compound	system	theory	remark	result
bare buckled-dimer Si(100), p(2×2) cell, following HCl adsorption to 6.8 × 10¹⁴ molecules cm⁻²	reaction HCl(g) → HCl(surface, split or whole), 1.18 nm² supercell	HSE06//r2SCAN+rVV10	r2SCAN+rVV10 missed its lab check on metals; a rebuilt layer, which a real surface needn't reach	mean differential reaction energy over the range from zero to this coverage -1.71 eV; mean differential reaction energy over the coverage step from 5.1 per nm² to this coverage -0.66 eV
hydroxylated anatase TiO2(001) surface bearing 4.7 terminal OH/nm², after 1.6 OH/nm² were substituted by Cl	reaction OH(surface) + 1/2 Cl2(g) → Cl(surface) + 1/2 O2(g) + 1/2 H2(g), 1.28 nm² supercell	rev-vdW-DF2//r2SCAN+rVV10	not checked against measurements	mean differential reaction energy over the range from zero to this coverage 1.52 eV
initially bare Cu(110), after adsorbing 22.3 H per nm²	reaction H(g) → H(surface), 0.72 nm² cell	rev-vdW-DF2//r2SCAN+rVV10	r2SCAN+rVV10 missed its lab check	mean differential reaction energy over the range from zero to this coverage -2.43 eV
H-terminated Ge(111) (one H per top Ge atom) with 4.8 H per nm² replaced by I	reaction H(surface) + HI(g) → I(surface) + H2(g), 1.25 nm² supercell	(RPA+rSE)@PBEsol//r2SCAN+rVV10	r2SCAN+rVV10 missed its lab check on metals	mean differential reaction energy over the range from zero to this coverage -1.02 eV
rearranged bare (010) surface of β-Ga2O3 after chlorine replaces 7.3 oxygen atoms per square nanometer in a ratio of 2 Cl to one O	reaction O(surface) + Cl2(g) → 2 Cl(surface) + 1/2 O2(g), 1.37 nm² supercell	rev-vdW-DF2//r2SCAN+rVV10	not checked against measurements; a rebuilt layer, which a real surface needn't reach	mean differential reaction energy over the range from zero to this coverage -0.68 eV
surface of amorphous Al2O3, initially clean, with HF adsorbed at an areal density of 0.9 nm⁻²	reaction HF(g) → HF(surface, split or whole), 1.11 nm² supercell	r2SCAN+rVV10	not checked against measurements; a rebuilt layer, which a real surface needn't reach; one patch of a glass that a learned potential made	mean differential reaction energy over the range from zero to this coverage -2.80 eV
initially bare bixbyite In2O3(111), after replacing 3.4 O per nm² by S	reaction O(surface) + H2S(g) → S(surface) + H2O(g), 1.78 nm² supercell	(RPA+rSE)@PBEsol//r2SCAN+rVV10	not checked against measurements	mean differential reaction energy over the range from zero to this coverage -0.89 eV
initially bare NiSi(010), in the setting Pnma, whose b is the shortest axis, after adsorbing 14.2 Br per nm²	reaction HBr(g) → Br(surface) + 1/2 H2(g), 1.13 nm² cell	RPBE//r2SCAN+rVV10	not checked against measurements; a rebuilt layer, which a real surface needn't reach; the starting surface has a lower form	mean differential reaction energy over the range from zero to this coverage -0.38 eV
S-covered Ni(100) at a coverage of 1.0 S atoms/nm², starting from the clean surface	reaction H2S(g) → S(surface) + H2(g), 0.96 nm² supercell	rev-vdW-DF2//r2SCAN+rVV10	r2SCAN+rVV10 missed its lab check	mean differential reaction energy over the range from zero to this coverage -2.80 eV
initially bare AlN(10-10), after adsorbing 13.0 Cl per nm²	reaction Cl(g) → Cl(surface), 0.93 nm² cell	RPBE//r2SCAN+rVV10	not checked against measurements; a rebuilt layer, which a real surface needn't reach	mean differential reaction energy over the range from zero to this coverage -2.19 eV
Cl-covered Ag(100) at a coverage of 6.0 Cl atoms/nm², starting from the clean surface	reaction Cl(g) → Cl(surface), 1.33 nm² supercell	rev-vdW-DF2//r2SCAN+rVV10	r2SCAN+rVV10 missed its lab check	mean differential reaction energy over the range from zero to this coverage -3.18 eV
ZrO2(-111) (monoclinic, initially bare) after O → S substitution at 0.8 nm⁻²	reaction O(surface) + H2S(g) → S(surface) + H2O(g), 1.33 nm² supercell	RPBE//r2SCAN+rVV10	not checked against measurements	mean differential reaction energy over the range from zero to this coverage -0.28 eV
RuAl(110) + 4.0 F/nm² (adsorbed on the bare surface)	reaction HF(g) → F(surface) + 1/2 H2(g), 1.00 nm² supercell	r2SCAN+rVV10	this method missed its lab check; a rebuilt layer, which a real surface needn't reach; r2SCAN+rVV10's magnetism here may be an artefact	mean differential reaction energy over the range from zero to this coverage -1.17 eV
initially unmodified, bare monoclinic HfO2(-111) in which 3.1 O per square nanometre have each given way to 2 Cl	reaction O(surface) + Cl2(g) → 2 Cl(surface) + 1/2 O2(g), 1.31 nm² supercell	RPBE//r2SCAN+rVV10	not checked against measurements	mean differential reaction energy over the range from zero to this coverage -0.22 eV
H-covered Mo(110) at a coverage of 3.6 H atoms/nm², starting from the clean surface	reaction 1/2 H2(g) → H(surface), 0.84 nm² supercell	RPBE//r2SCAN+rVV10	r2SCAN+rVV10 missed its lab check	mean differential reaction energy over the range from zero to this coverage -0.59 eV; mean differential reaction energy over the coverage step from 1.2 per nm² to this coverage -0.59 eV
initially bare Al(110), after adsorbing 2.2 S per nm²	reaction S(g) → S(surface), 0.90 nm² cell	RPBE//r2SCAN+rVV10	r2SCAN+rVV10 missed its lab check	mean differential reaction energy over the range from zero to this coverage -4.37 eV
H-covered Ir(100) at a coverage of 13.6 H atoms/nm², starting from the clean surface	reaction H(g) → H(surface), 1.18 nm² supercell	r2SCAN+rVV10	this method missed its lab check	mean differential reaction energy over the range from zero to this coverage -3.16 eV
α-cristobalite SiO2(101) surface carrying 4.9 fluorine atoms per nm² on which 1.2 oxygen atoms per nm² have then been exchanged for 2 F apiece	reaction O(surface) + F2(g) → 2 F(surface) + 1/2 O2(g), 1.63 nm² supercell	HSE06//r2SCAN+rVV10	not checked against measurements	mean differential reaction energy over the range from zero to this coverage -3.90 eV
(10-10)-oriented wurtzite ZnO with 1.5 HBr/nm² adsorbed on a previously adsorbate-free surface	reaction HBr(g) → HBr(surface, split or whole), 1.34 nm² supercell	HSE06//r2SCAN+rVV10	not checked against measurements	mean differential reaction energy over the range from zero to this coverage -2.34 eV; mean differential reaction energy over the coverage step from 0.7 per nm² to this coverage -2.48 eV
initially bare CoSi2(111), ending in a Si-Co-Si trilayer, after adsorbing 0.9 F per nm²	reaction 1/2 F2(g) → F(surface), 1.10 nm² supercell	r2SCAN+rVV10	not checked against measurements	mean differential reaction energy over the range from zero to this coverage -4.08 eV
InP(110) + 16.3 Cl/nm² (adsorbed on the bare surface)	reaction Cl(g) → Cl(surface), 1.47 nm² supercell	HSE06//r2SCAN+rVV10	r2SCAN+rVV10 missed its lab check on metals; a rebuilt layer, which a real surface needn't reach	mean differential reaction energy over the range from zero to this coverage -2.65 eV
Ru(0001), with a quarter layer of O in hcp hollows (2×2), after adsorbing 7.9 F per nm²	reaction 1/2 F2(g) → F(surface), 1.01 nm² cell	rev-vdW-DF2//r2SCAN+rVV10	r2SCAN+rVV10 missed its lab check	mean differential reaction energy over the range from zero to this coverage -2.90 eV; mean differential reaction energy over the coverage step from 4.0 per nm² to this coverage -2.83 eV
rearranged form of bare β-Si3N4(0001), after replacing 2 N by 3 O at 0.7 places per nm²	reaction 2 N(surface) + 3/2 O2(g) → 3 O(surface) + N2(g), 1.50 nm² cell	RPBE//r2SCAN+rVV10	not checked against measurements; its edge-sharing tetrahedra may be unusually reactive	mean differential reaction energy over the range from zero to this coverage -9.58 eV
initially bare Si0.5Ge0.5(100), with buckled dimers (p(2×2)), after adsorbing 4.9 Br per nm²	reaction 1/2 Br2(g) → Br(surface), 1.23 nm² supercell	RPA@PBEsol//r2SCAN+rVV10	r2SCAN+rVV10 missed its lab check on metals; one random arrangement of the alloy	mean differential reaction energy over the range from zero to this coverage -2.08 eV